At the SevenNet-l3i5 (machine-learned potential) level, Ti4NbMoNi2 (P4/mmm) shows a C44 of 31.27 GPa, a Poisson's ratio from the Hill-averaged bulk and shear moduli of 0.426, a vL (polycrystal) of 5.243 km/s, a polycrystalline transverse sound velocity of 1.882 km/s and a ΘD (elastic) of 256.8 K.
According to MACE-MPA-0 (machine-learned potential), Co2AlSi2 (P-3m1, No. 164) has a C44 of 72.15 GPa, a Poisson's ratio from the Hill-averaged bulk and shear moduli of 0.285, a vL (polycrystal) of 7.583 km/s, a polycrystalline transverse sound velocity of 4.156 km/s and a ΘD (elastic) of 595.8 K.
At the GGA-PBEsol level, MoIr7 (P-6m2) (on the lattice of MoCo7) shows a C44 of 333.2 GPa, a Poisson's ratio from the Hill-averaged bulk and shear moduli of 0.338, a vL (polycrystal) of 8.019 km/s, a polycrystalline transverse sound velocity of 3.970 km/s and a ΘD (elastic) of 601.2 K.
At the PET-OMAD-S (machine-learned potential) level, YTiMoIr2 (I-4m2, No. 119) shows a C44 of 44.51 GPa, a Poisson's ratio from the Hill-averaged bulk and shear moduli of 0.367, a vL (polycrystal) of 4.704 km/s, a polycrystalline transverse sound velocity of 2.155 km/s and a ΘD (elastic) of 271.7 K.
According to SevenNet-0 (machine-learned potential), RbNa2Au3BiAs (R3m, No. 160) (remark: doubtful: it relaxed to a cell whose proportions differ from the given one's by over 8%) has a C44 of 7.48 GPa, a Poisson's ratio from the Hill-averaged bulk and shear moduli of 0.327, a vL (polycrystal) of 1.850 km/s, a polycrystalline transverse sound velocity of 0.938 km/s and a ΘD (elastic) of 102.9 K.
At the SevenNet-0 (machine-learned potential) level, Ta2CuCS2 (P3m1, No. 156) shows a C44 of 32.62 GPa, a Poisson's ratio from the Hill-averaged bulk and shear moduli of 0.376, a vL (polycrystal) of 4.638 km/s, a polycrystalline transverse sound velocity of 2.069 km/s and a ΘD (elastic) of 283.7 K.
According to PET-OMat-S (machine-learned potential), Ti3Nb3Pb2 (R32, No. 155) has a C44 of 35.60 GPa, a Poisson's ratio from the Hill-averaged bulk and shear moduli of 0.407, a vL (polycrystal) of 4.055 km/s, a polycrystalline transverse sound velocity of 1.607 km/s and a ΘD (elastic) of 202.8 K.
At the SevenNet-0 (machine-learned potential) level, Rb2SrF2I2 (I4/mmm, No. 139) shows a C44 of 6.22 GPa, a Poisson's ratio from the Hill-averaged bulk and shear moduli of 0.262, a vL (polycrystal) of 2.953 km/s, a polycrystalline transverse sound velocity of 1.678 km/s and a ΘD (elastic) of 171.5 K.
At the PET-OMat-S (machine-learned potential) level, Hf6Ga2C (P4/mmm, No. 123) shows a C44 of 67.76 GPa, a Poisson's ratio from the Hill-averaged bulk and shear moduli of 0.289, a vL (polycrystal) of 4.115 km/s, a polycrystalline transverse sound velocity of 2.243 km/s and a ΘD (elastic) of 280.4 K.
When Pb0.50Sn0.50Te (alloy, NaCl structure, Fm-3m) is measured, the Debye temperature is 181.7 K (from elastic constants, from room-temperature elastic constants). According to GGA-PBEsol, PbSnTe2 (P4/mmm, No. 123) has a C44 of 15.55 GPa, a Poisson's ratio from the Hill-averaged bulk and shear moduli of 0.242, a vL (polycrystal) of 3.359 km/s, a polycrystalline transverse sound velocity of 1.959 km/s and a ΘD (elastic) of 203.2 K.
According to PET-MAD-S 1.6 (machine-learned potential), CaSn2 (R-3m, No. 166) has a C44 of 32.01 GPa, a Poisson's ratio from the Hill-averaged bulk and shear moduli of 0.203, a vL (polycrystal) of 3.982 km/s, a polycrystalline transverse sound velocity of 2.432 km/s and a ΘD (elastic) of 252.6 K.
At the GGA-PBEsol level, In2GaAlAs4 (P3m1, No. 156) shows a C44 of 25.22 GPa, a Poisson's ratio from the Hill-averaged bulk and shear moduli of 0.286, an empirically estimated Vickers hardness of 4.629 GPa, a vL (polycrystal) of 4.478 km/s, a polycrystalline transverse sound velocity of 2.452 km/s and a ΘD (elastic) of 276.6 K.